Calculated properties

Ta₂Ir₂Al (space group P4/mbm, tetragonal); r²SCAN; mean atomic volume: 16.9 Å^3/atom
LaDyCu2Si2 (space group P-3m1); HISS (remark: doubtful); mean density of states in a window of roughly ±0.2 eV centred on E_F: 0.800 states/eV per atom
BeAl2SiN4 (space group I-42m); DD-r²SCANH; computed E_g^dir: 5.598 eV
Sn₂PN₃ (space group P2₁, monoclinic); r²SCAN; D_calc: 6.378 g/cm³; mean nearest-neighbour distance: 1.787 Å; lattice parameter along the a axis: 5.371 Å; cell parameter along the b axis: 5.424 Å; lattice parameter c: 5.550 Å; interaxial angle β in the conventional cell: 91.25 degrees